## EtCp* → cyclo[C(CH₂CH₃)CCHCHCH]* + H* on Ru(10-15)
rev-vdW-DF2 results
remark: not checked against measurements
reaction energy with each species adsorbed separately: -0.24 eV

## elementary step *Al(CH₃)₃F + *MoO₂F → *Al(CH₃)₂F + *MoO₂(CH₃)F on the Mo(110) surface
rev-vdW-DF2 results
remark: this method puts whole depositions too far uphill; a pose with a barely broken bond is lower
reaction energy with each species adsorbed separately: -0.53 eV